DFT results

Compound; Symmetry; Theory; Calculated band gap [eV]
rhombohedral CdNi₂TeO₆; R3; HSE06; 2.89
orthorhombic Mn₃VO₆; Cmc2₁; r²SCAN+U; 1.75